Computed values

With optB88-vdW, we obtain for CoCu (P-6m2) (on the lattice of CoPd) a magnetic moment of 0.82 μB per atom.

Calculations on Co2NiCu (R3m, rhombohedral) (biaxially strained by +2.4% in the (10-10) plane) with r2SCAN yield a magnetic moment of 1.05 μB per atom.